Calculated properties

Y2NH3 in P-3m1
functional: r²SCANh
computed minimum direct band gap: 2.14 eV
ρ_calc: 5.19 g/cm3
energy relative to the most stable decomposition products: 11 meV per atom